Calculated properties

At the r2SCAN + harmonic transition-state theory level, Cl interstitial migration in MoP in #187 (on the way Cl takes a site of P and pushes that atom out, in the slowest direction, within the (001) plane) (remark: not checked against measurements; the small cell strains the saddle, raising its energy; one saddle of the network is mostly a move of host atoms, with an assumed prefactor; most of the impurity would be trapped at vacancies, so a measured diffusivity would be lower; reaching this path from the most stable site may cost more) shows a log10 of the diffusivity in m²/s (100 °C) of -42.8, a log10 of the diffusivity in m²/s (400 °C) of -26.3, a log10 of the diffusivity in m²/s (800 °C) of -18.6, an activation energy of diffusion (Arrhenius slope at 400 °C) of 2.74 eV and a log10 of the diffusion prefactor D0 in m²/s (400 °C) of -5.7.
At the G0W0@ωB97X-D3(BJ)//ωB97X-D3(BJ) level, gaseous CuF2 (name: copper difluoride) (remark: not checked against measurements) shows a binding energy of occupied level 7 (counted from the highest, with levels of like energy grouped) of 16.4 eV, a binding energy of occupied level 8 (counted from the highest, with levels of like energy grouped) of 17.0 eV, a binding energy of occupied level 9 (counted from the highest, with levels of like energy grouped) of 17.5 eV, a binding energy of occupied level 10 (counted from the highest, with levels of like energy grouped) of 18.4 eV and a binding energy of occupied level 11 (counted from the highest, with levels of like energy grouped) of 35.7 eV.
According to RPBE, a Ge adatom on bare ZrN(100) (remark: not checked against measurements; the program warned about an electronic state) has an adsorption energy from the free atom (negative if bound) of -3.517 eV.
According to HSE06 (partly with r2SCAN force constants) + T-matrix and Boltzmann transport, S on Ge's site in zinc-blende GeSi in F-43m (ordered model, neutral, 1e20 defects/cm³) (remark: the same calculation in r2SCAN missed its lab check; rough, as its electronic state depends on the k-points; the real, disordered material conducts heat much less well; rough, as a distortion around the defect is nearly unstable; the force constants are rough) has a mean phonon-defect scattering rate (0.5 THz) of 1.5 ns⁻¹, a mean phonon-defect scattering rate (1 THz) of 67 ns⁻¹, a mean phonon-defect scattering rate (1.5 THz) of 550 ns⁻¹, a mean phonon-defect scattering rate (2 THz) of 160 ns⁻¹, a mean phonon-defect scattering rate (3 THz) of 95 ns⁻¹ and a mean phonon-defect scattering rate (4 THz) of 85 ns⁻¹.
At the PBEsol on r2SCAN+rVV10 geometries level, a free-standing α-PbO₂-type (Pbcn) TiO₂(100) slab with 6 cation layers (indexed on a 4.5 × 5.5 × 4.9 Å cell, with 1 HF taken up on each face per 27 Å² cell) (remark: not checked against measurements) shows a surface energy (mean of both faces, relative to the crystal and free HF at 0 K) of 0.2 J/m² and an energy change from the bare film (per HF taken up, negative if favorable) of -1.795 eV.
According to r2SCAN meta-GGA, Ti on Mg's site next to interstitial H in MgO in Fm-3m (charge 0, C3v symmetry, local vibrational mode: the 2nd highest of 2, 2-fold degenerate) has a share of the mode's kinetic energy (on the defect's H) of 0.96.
According to r2SCAN+rVV10//rev-vdW-DF2, AlI₃ adsorbed on the mixed aluminum/iridium-terminated (110) face of IrAl already covered with 2.9 CH₂CHCH₂ species per square nanometer (1.02 nm² cell) (remark: the same calculation in rev-vdW-DF2 missed its lab check on clean surfaces) has an adsorption energy (negative if bound) of -2.94 eV.
According to r2SCAN-D4//ωB97X-D3(BJ), the gas-phase dissociative electron attachment e⁻ + P(NH2)(OtBu)2 → P(NH2)(OtBu)⁻ + OtBu (remark: not checked against measurements) has a thermochemical threshold energy at 0 K of 3.19 eV.
At the LC-ωPBE-D3(BJ)/SMD//B3LYP-D4 level, In silicate In-O scission by H₂O₂(aq) (cluster model In(OH)₂(H₂O)-OSi(OH)₃, no O-O scission) (3 further explicit waters, etchant at 1 mol/L, a path on which the metal first binds the new group) (remark: this method missed its lab check; the change with temperature is unreliable; a structure keeps a stray imaginary mode; the metal has fewer neighbors than in many solids, so may react far more easily than its film; the metal may hold too few waters; ωB97M-V's barriers on metals are below measured ones; forms with a further bridge, which can be much lower, were left out) shows a log10 of the Eyring rate per bond in s⁻¹ (80 °C, 1 mol/L of etchant) of 6.3.
According to transition-state theory on r2SCAN+rVV10, the reaction B-O + HCl → B-Cl + H-O of one molecule with one B-O bond in borosilicate glass (Si₃₀B₈O₇₂ model, Si:B = 15:4) (at one 1.36 Å bond picked as typical, with the attacked B bonded to 3 O, and the leaving O to 1 B and 1 Si at an angle of 149° to the bond) (remark: not checked against measurements; the glass is a bond-switching model; the attacked bond doesn't fully break; no tunnelling or back reaction) has a log10 of the prefactor in s⁻¹ (including the zero-point term, 25 °C) of 12.7, a log10 of the rate constant in s⁻¹ (once the molecule is beside the bond, 400 °C) of 4.0, a log10 of the rate per bond in s⁻¹ (in equilibrium with the gas at 1 bar, 400 °C) of -1.2, a log10 of the prefactor in s⁻¹ (including the zero-point term, 400 °C) of 12.3, a log10 of the rate constant in s⁻¹ (once the molecule is beside the bond, 900 °C) of 7.4 and a log10 of the rate per bond in s⁻¹ (in equilibrium with the gas at 1 bar, 900 °C) of 1.6.
According to PW6B95-D3(BJ)//ωB97X-D3(BJ), the gas-phase ligand exchange Mo(CH2CHCH2)Cp(CO)2 + SiH3N(CH3)2 → Mo(N(CH3)2)Cp(CO)2 + SiH3CH2CHCH2 (remark: not checked against measurements) has a reaction enthalpy at 298 K of 93.1 kJ/mol.
At the r2SCAN meta-GGA level, a Ga atom (bonded to 4 O; 3.87 Å from the defect) at an O vacancy holding two H (charge +2; as one H on metal and a hydroxyl; the missing O was bonded to 2 Ga and 1 Zn; nearest metals Ga at 1.8 Å, Ga at 1.9 Å, Zn at 3.2 Å, Ga at 3.4 Å and Ga at 3.5 Å) in amorphous Ga-Zn-O with Ga:Zn = 2:1 (remark: not checked against measurements; a learned potential made the glass; without the cell's charged background, about 0.2 eV higher per unit of positive charge; with the core hole its sign may differ) shows an initial-state Ga 1s binding-energy shift (relative to its element's mean in the defect-free film) of 0.34 eV and an initial-state Ga 1s binding-energy shift (relative to the same atom without the defect) of 0.14 eV.